DFT results

compound; symmetry; case; method; surface energy [J/m²]
Ti2GeN; No. 194; (10-10) face; r2SCAN; 1.47
infinite-layer SrFeO2; -; (102) face; r2SCAN; 1.06
TbRhO3; Pnma; (021) surface; r²SCAN+U; 2.00
DyMn6GaGe5; No. 187; (0001) face; r2SCAN; 1.25